First-principles data

amorphous In-Ga-Zn oxide (In:Ga:Zn = 10:1:1), In atom (with a share of the trapped electrons; neighbours O at 2.12, 2.16, 2.16 and 2.16 Å; nearest metal Ga at 2.81 Å; 5.45 Å from the defect) at interstitial H (charge -1; as a hydroxyl; nearest metals In at 2.6 Å, Ga at 2.7 Å, In at 2.7 Å, In at 2.7 Å and In at 2.8 Å) by LAK on r2SCAN geometries (remark: such values missed their lab check, which had only other elements; a learned potential made the glass; it may ionize in a larger cell; metals trap two of the electrons, and in HSE06 such forms are almost never as stable as charge +1) → ¹¹⁵In quadrupolar coupling constant C_Q -141 MHz, EFG asymmetry parameter η 0.57
low-density a-InGaZnO4 model with ρ = 5.53 g·cm⁻³, In atom (bonded to 5 O at 2.06 to 2.19 Å), defect-free, quenched sample 8 by LAK on r2SCAN geometries (remark: such values missed their lab check, which had only other elements; a learned potential made the glass) → ¹¹⁵In quadrupolar coupling constant C_Q 201 MHz
amorphous In-Zn mixed oxide with a molar In-to-Zn ratio of 1:3, In atom (bonded to 5 O; 3.80 Å from the defect) at an O vacancy (charge +2; the missing O was bonded to 4 Zn; nearest metals Zn at 2.4 Å, Zn at 2.5 Å, Zn at 2.5 Å, Zn at 2.6 Å and Zn at 2.8 Å) by r2SCAN (remark: such values missed their lab check, which had only other elements; a learned potential made the glass) → ¹¹⁵In quadrupolar coupling constant C_Q 162 MHz, EFG asymmetry parameter η 0.40
amorphous In-Ga-Zn-O (In:Ga:Zn = 5:1:3), In atom (bonded to 6 O at 2.10 to 2.34 Å), defect-free, quenched sample 4 by LAK on r2SCAN geometries (remark: such values missed their lab check, which had only other elements; a learned potential made the glass) → ¹¹⁵In quadrupolar coupling constant C_Q -155 MHz
amorphous In-Ga-Zn-O (In:Ga:Zn = 3:1:1), In atom (bonded to 5 O at 2.09 to 2.24 Å), defect-free, quenched sample 2 by r2SCAN with semicore states (remark: such values missed their lab check, which had only other elements; a learned potential made the glass) → ¹¹⁵In quadrupolar coupling constant C_Q 292 MHz
amorphous In-Zn mixed oxide with a molar In-to-Zn ratio of 1:2, In atom (bonded to 5 O at 2.05 to 2.19 Å), defect-free, quenched sample 2 by HSE06 on r2SCAN geometries (remark: such values missed their lab check, which had only other elements; a learned potential made the glass) → ¹¹⁵In quadrupolar coupling constant C_Q -75 MHz
amorphous In-Zn mixed oxide with a molar In-to-Zn ratio of 1:1, In atom (bonded to 5 O; to 6 O without the defect; 2.73 Å from the defect) at an O vacancy (charge +2; the missing O was bonded to 4 In; nearest metals In at 1.8 Å, In at 2.3 Å, In at 2.7 Å, In at 2.7 Å and In at 3.4 Å) by r2SCAN (remark: such values missed their lab check, which had only other elements; a learned potential made the glass; the structure isn't a minimum in HSE06; includes a lasting rearrangement of the glass) → ¹¹⁵In quadrupolar coupling constant C_Q 299 MHz, EFG asymmetry parameter η 0.66
amorphous In-Ga-Zn-O (In:Ga:Zn = 3:2:1), In atom (bonded to 6 O; to 5 O without the defect; 3.95 Å from the defect) at interstitial H (charge -1; as a hydroxyl; nearest metals Zn at 2.6 Å, Ga at 2.6 Å, In at 2.8 Å, Ga at 2.9 Å and Zn at 3.3 Å) by r2SCAN (remark: such values missed their lab check, which had only other elements; a learned potential made the glass; metals trap two of the electrons, and in HSE06 such forms are almost never as stable as charge +1; includes a lasting rearrangement of the glass) → ¹¹⁵In quadrupolar coupling constant C_Q 225 MHz, EFG asymmetry parameter η 0.57
amorphous In2O3, In atom (bonded to 6 O at 2.07 to 2.34 Å) (the lower in coupling of 2 such), defect-free, quenched sample 1 by HSE06 on r2SCAN geometries (remark: such values missed their lab check, which had only other elements; a learned potential made the glass) → ¹¹⁵In quadrupolar coupling constant C_Q -149 MHz
amorphous In-Ga-Zn-O (In:Ga:Zn = 3:1:2), In atom (neighbours O at 2.07, 2.08 and 2.12 Å; H at 1.76 Å; nearest metal Ga at 3.28 Å; 1.76 Å from the defect) at an O vacancy holding two H (charge +2; as one H on metal and a hydroxyl; the missing O was bonded to 2 In and 1 Ga; nearest metals In at 2.1 Å, In at 2.4 Å, Ga at 2.4 Å, Ga at 3.2 Å and Zn at 3.5 Å) by r2SCAN (remark: such values missed their lab check, which had only other elements; a learned potential made the glass) → ¹¹⁵In quadrupolar coupling constant C_Q -159 MHz, EFG asymmetry parameter η 0.87
amorphous In-Ga-Zn-O (In:Ga:Zn = 4:2:3), In atom (bonded to 6 O; 2.34 Å from the defect) at interstitial H (charge -1; as a hydroxyl; nearest metals In at 2.3 Å, Zn at 2.5 Å, In at 2.6 Å, Zn at 2.8 Å and In at 2.9 Å) by r2SCAN (remark: such values missed their lab check, which had only other elements; a learned potential made the glass; metals trap two of the electrons, and in HSE06 such forms are almost never as stable as charge +1; includes a lasting rearrangement of the glass) → ¹¹⁵In quadrupolar coupling constant C_Q 189 MHz, EFG asymmetry parameter η 0.63
amorphous In-Ga-Zn-O (In:Ga:Zn = 2:1:3), In atom (bonded to 6 O; 2.73 Å from the defect) at interstitial H (charge -1; as a hydroxyl; nearest metals Zn at 2.4 Å, Zn at 2.5 Å, In at 2.6 Å, In at 2.6 Å and In at 2.7 Å) by r2SCAN (remark: such values missed their lab check, which had only other elements; a learned potential made the glass; metals trap two of the electrons, and in HSE06 such forms are almost never as stable as charge +1; includes a lasting rearrangement of the glass) → ¹¹⁵In quadrupolar coupling constant C_Q 191 MHz, EFG asymmetry parameter η 0.44
amorphous In-Ga-Zn oxide (In:Ga:Zn = 4:1:1), In atom (with a share of the trapped electrons; neighbours O at 2.07, 2.21, 2.21, 2.38 and 2.42 Å; nearest metal Ga at 2.86 Å; 1.81 Å from the defect) at an O vacancy holding one H (charge -1; as H on metal; the missing O was bonded to 4 In; nearest metals Ga at 1.7 Å, In at 1.7 Å, In at 1.8 Å, In at 3.2 Å and Zn at 3.6 Å) by r2SCAN (remark: such values missed their lab check, which had only other elements; a learned potential made the glass; it may ionize in a larger cell; metals trap two of the electrons, and in HSE06 such forms are almost never as stable as charge +1; the sign means little, as η is near 1) → ¹¹⁵In quadrupolar coupling constant C_Q -129 MHz, EFG asymmetry parameter η 0.99
amorphous In-Ga-Zn-O (In:Ga:Zn = 2:1:2), In atom (bonded to 6 O; 3.38 Å from the defect) at interstitial H (charge -1; as a hydroxyl; nearest metals Ga at 2.3 Å, In at 2.4 Å, Zn at 2.7 Å, In at 2.7 Å and Zn at 2.8 Å) by HSE06 on r2SCAN geometries (remark: such values missed their lab check, which had only other elements; a learned potential made the glass; it may ionize in a larger cell; metals trap two of the electrons, and in HSE06 such forms are almost never as stable as charge +1) → ¹¹⁵In quadrupolar coupling constant C_Q 154 MHz
amorphous In-Zn mixed oxide with a molar In-to-Zn ratio of 5:1, In atom (bonded to 6 O; 3.76 Å from the defect) at an O vacancy holding one H (charge +1; as H on metal; the missing O was bonded to 1 In and 2 Zn; nearest metals In at 1.8 Å, Zn at 2.1 Å, Zn at 2.7 Å, In at 3.6 Å and In at 3.6 Å) by LAK on r2SCAN geometries (remark: such values missed their lab check, which had only other elements; a learned potential made the glass) → ¹¹⁵In quadrupolar coupling constant C_Q -288 MHz
amorphous In-Ga-Zn oxide (In:Ga:Zn = 1:3:2), In atom (bonded to 6 O; 3.20 Å from the defect) at interstitial H (charge -1; as H on metal; nearest metals Zn at 1.8 Å, In at 1.9 Å, Ga at 2.7 Å, In at 3.2 Å and Ga at 3.2 Å) by r2SCAN (remark: such values missed their lab check, which had only other elements; a learned potential made the glass; usually not the lowest form at this charge) → ¹¹⁵In quadrupolar coupling constant C_Q -243 MHz, EFG asymmetry parameter η 0.41